| crystal | space group | theory | remark | energy relative to the composition-weighted average of Al2PSb and In2PSb in their Cm forms [meV atom⁻¹] |
|---|---|---|---|---|
| In3AlP2Sb2 | Cm | HISS | doubtful: it includes the strain energy of another functional's geometry | 5.881 |